Simulation summary

When rhombohedral Hg7S2Se2Te3 [R3m] is calculated with HSE06, the volume is 30.9 Å³ per atom. When cubic AlPd [P213] is calculated with MS1, the volume is 14.3 Å³ per atom. When tetragonal ZnCd2CaTe4 [I-4] is calculated with PBEsol, the volume is 34.5 Å³ per atom. We ran SevenNet-0 (machine-learned potential) on rhombohedral Au3Cd2Si [R-3m] (remark: doubtful: it relaxed to a cell whose proportions differ from the given one's by over 8%; without LO-TO splitting) and found that its highest zone-center phonon frequency is 294 cm⁻¹. We ran PBEsol+U on trigonal Zn5HgS3Se3 [P3m1] and found that its volume is 21.4 Å³ per atom. When hexagonal CdBaCO3F2 [P63/m] (on the lattice of BaZnCO3F2) is calculated with PBEsol, the calculated band gap is 3.71 eV. When rhombohedral GaAl6N3As4 [R3m] is calculated with SevenNet-l3i5 (machine-learned potential), the volume is 17.2 Å³ per atom. When tetragonal calcium silicon nitride (CaSiN2) [I-42d] is calculated with HSE06, the calculated band gap is 5.40 eV. As measured, CaSiN2 (orthorhombic, Pbca) has an optical gap of 4.16 eV (powder, diffuse reflection spectrum). We ran LDA on monoclinic TiCdCu2STe3 [Cm] and found that its volume is 24.8 Å³ per atom. We ran MACE-MPA-0 (machine-learned potential) on tetragonal BeMg3P2O [P4/mmm] and found that its lowest optical phonon at the zone centre (negative if imaginary) is -255.1 cm⁻¹. We ran LDA on rhombohedral ordered HgS0.8Te0.2 [R3m] and found that its calculated band gap is 0.00 eV. We ran PBEsol on orthorhombic TaLi3Se2Te2 [Cmm2] (remark: without LO-TO splitting) and found that its highest zone-center phonon frequency is 388 cm⁻¹.